Simulation summary

At the LDA level, the (010) surface plane of La₆GeTe₃S₂ in No. 12 (film 19.3 angstroms in thickness) shows a vacuum work function of 2.87 eV.
At the BEEF-vdW level, the (100) surface of Pt5Al in C2/m (22.9 Å film) shows a vacuum work function of 5.53 eV.
According to HISS, a 2D slab of Ta₃WSe₈ in No. 8 (1-layer) has a vacuum work function of 5.62 eV.
At the GGA-PBEsol level, the (100) surface of Ga8Al3 in C2/m (8.5 Å film) (remark: doubtful: the cells may differ in a second way, such as a distortion that only some of them made, so their differences needn't come from the stated change) shows a vacuum work function of 4.34 eV.
At the HSE06 level, a (101) film of Ti3MoCo2 (about 9 Å thick ({310} on the underlying cubic axes), with Rh for the outermost Co) (remark: doubtful) shows a vacuum work function of 3.86 eV.
At the r²SCAN level, a film with its surfaces parallel to the (10-10) planes of Hf₂Si (about 12 Å thick, with tantalum in place of the outermost hafnium) shows a vacuum work function of 4.16 eV.
At the rMS-RPBEl level, the (010) surface plane of Fe₁₁Si in No. 65 (film 17.7 angstroms in thickness) shows a vacuum work function of 4.75 eV.
At the LDA level, the (010) surface plane of CaNi₂In₂ in No. 12 (film 11.9 angstroms in thickness) shows a vacuum work function of 4.01 eV.
According to GGA-PBEsol, the (110) surface plane of AuZn₂Ga in No. 123 (film 9.8 angstroms in thickness) has a vacuum work function of 4.40 eV.
According to HSE06, the (101) surface plane of MoCu in No. 123 (film 8.7 angstroms in thickness) has a vacuum work function of 4.89 eV.
At the GGA-PBEsol level, the (100) surface plane of TiRh₅Zn₂ in No. 139 (film 3.9 angstroms in thickness) shows a vacuum work function of 4.86 eV.
At the HSE06 level, a film with its surfaces parallel to the (110) planes of AuAg₄ (parent-cubic {210} orientation, with a thickness of about 9 Å) shows a vacuum work function of 4.09 eV.